Simulation summary

Task: estimate the DFT (r2SCAN) result for GaAl5P5N (P3m1, #156).
Answer: electron band mass 0.31 mₑ

Q: What does DFT (LDA) give for SiSe2 (P-3m1, #164) (remark: doubtful: the gap is so narrow that the bands may be inverted)?
A: The electron band mass is 0.28 mₑ.

Q: What does HSE06+D3 give for C2H7N3O2 (P-1, #2)?
A: The electron band mass is 3.16 mₑ.

Task: estimate the vdW-DF-C09 result for Si6H22N2O6P2 (P2_1/c, #14) (remark: doubtful).
Answer: electron band mass 1.94 mₑ

Task: estimate the TASK result for BaSiCl6 (Fm-3m, #225).
Answer: electron band mass 0.60 mₑ

Task: estimate the r²SCAN+D3(BJ) result for C6H5I2N (P212121) (-1% biaxial strain in the (010) plane) (remark: doubtful).
Answer: electron band mass 2.14 mₑ

Q: What does rev-vdW-DF2 give for Sn3Br4I2 (P-3m1, #164)?
A: The electron band mass is 0.49 mₑ.

Q: What does DFT (LDA) give for C10H22MgN4O16P4 (P-1) (at 2 GPa) (remark: doubtful)?
A: The electron band mass is 6.69 mₑ.

Task: estimate the TASK result for half-Heusler TiPtGe (F-43m).
Answer: electron band mass 0.58 mₑ

Q: What does optB88-vdW give for C10H6Cl2N2S2 (P-1, #2) (pressure: 1 GPa)?
A: The electron band mass is 0.96 mₑ.

Q: What does r²SCAN+D3(BJ) give for C10H12P2O4 (P-1, #2)?
A: The electron band mass is 1.55 mₑ.

Q: What does optB88-vdW give for CaMgO2 (Pmmn, #59)?
A: The electron band mass is 0.36 mₑ.

Q: What does hybrid DFT (HSE06) give for InAsS4 (I-4)?
A: The electron band mass is 0.92 mₑ.

Task: estimate the DFT (r2SCAN) result for MgCd3Zn6S10 (Pm, #6).
Answer: electron band mass 0.19 mₑ

Task: estimate the DFT-PBEsol result for Al6MoO12 (R-3, #148) (remark: doubtful).
Answer: electron band mass 6.25 mₑ

Task: estimate the DFT-PBEsol result for HfGeN2O (Cc) (-1% biaxial strain in the (001) plane).
Answer: electron band mass 0.62 mₑ

Q: What does AK13 give for K2ScH5 (P4/mmm, #123) (remark: doubtful)?
A: The electron band mass is 2.61 mₑ.

Q: What does DFT-PBEsol give for YCrO3 (Pnma, #62) (+1.6% [100] uniaxial strain, lateral dimensions fixed) (remark: not the ground state; doubtful: the result may have an error that comes from the set-up or the analysis)?
A: The electron band mass is 2.86 mₑ.

Q: What does r²SCAN+D3(BJ) give for ScSiSe3 (R-3, #148)?
A: The electron band mass is 0.89 mₑ.

Q: What does DFT-PBEsol give for Hf2ZrTiO8 (Pm, #6) (ε_[001] = +1%, uniaxial)?
A: The electron band mass is 1.27 mₑ.

Q: What does DFT (r2SCAN) give for ScInAlN3 (P3m1, #156)?
A: The electron band mass is 0.29 mₑ.

Q: What does DFT-PBEsol give for CuAlTe2 (I-42d)?
A: The electron band mass is 0.10 mₑ.

Q: What does optB88-vdW give for PbSrTi2O6 (P4/mmm, #123) (pressure: 2 GPa)?
A: The electron band mass is 0.62 mₑ.

Q: What does BEEF-vdW give for Pb2Zn3Se5 (R3m, #160) (pressure: 3 GPa)?
A: The electron band mass is 0.73 mₑ.